Computed values

| Formula | Case | Method | Remark | Result |
|---|---|---|---|---|
| Co(CH3)Cl* dissociation into CoCl* and CH3* on the Al/Co-terminated CoAl(110) surface | - | harmonic transition-state theory on optB88-vdW//rev-vdW-DF2 | the same calculation in rev-vdW-DF2 missed its lab check on barriers | log10(k1/s⁻¹), forward step, T = 200 °C 12.7; log10(k1/s⁻¹), forward step, T = 300 °C 12.9; log10(k1/s⁻¹), forward step, T = 400 °C 13.1 |
| dissociation of adsorbed CH3CHCH into adsorbed CH3CCH and H on W(110) | - | harmonic transition-state theory on RPBE//rev-vdW-DF2 | the saddle is mainly another motion than the bond's breaking | log10(k1/s⁻¹), forward step, T = 200 °C 12.4; log10(k1/s⁻¹), forward step, T = 300 °C 12.4; log10(k1/s⁻¹), forward step, T = 400 °C 12.4; log₁₀(k_−1/s⁻¹), reverse step, per site with θ = 1 for each reacting adsorbate, T = 300 °C 0.0 |
| reaction Rh(MeCp)(chd)* → Rh(MeCp)* + chd* on Rh(111) | chd: 1,3-cyclohexadiene | harmonic transition-state theory on rev-vdW-DF2 | this method missed its lab check on barriers; the saddle is mainly another motion than the bond's breaking | log10(k1/s⁻¹), forward step, T = 200 °C 3.5; log10(k1/s⁻¹), forward step, T = 300 °C 5.1; log10(k1/s⁻¹), forward step, T = 400 °C 6.2; log₁₀(k_−1/s⁻¹), reverse step, per site with θ = 1 for each reacting adsorbate, T = 300 °C -13.1; reactive sticking coefficient at 300 °C (log10) -0.5 |
| reaction Ru(Cp)* → Ru(cyclo[CCHCHCHCH])* + H* on Al-terminated RuAl(100) | - | harmonic transition-state theory on optB88-vdW//rev-vdW-DF2 | the same calculation in rev-vdW-DF2 missed its lab check on barriers | log10(k1/s⁻¹), forward step, T = 200 °C -10.7; log10(k1/s⁻¹), forward step, T = 300 °C -6.7; log10(k1/s⁻¹), forward step, T = 400 °C -3.8; log₁₀(k_−1/s⁻¹), reverse step, per site with θ = 1 for each reacting adsorbate, T = 300 °C 1.4 |